DFT results

Si2H6 adsorbed on Mo(110) precovered with 5.3 I per nm², 1.12 nm² cell | rev-vdW-DF2 (remark: an adsorbed state may be short-lived; only a state on top of the layer, and a chemisorbed one may have been missed; it may split as it lands) | net charge of the adsorbed species by Bader analysis -0.02 e | work-function difference between the surface with and without the adsorbate 0.09 eV | highest adsorbate normal-mode frequency (harmonic approximation) 2160 cm^-1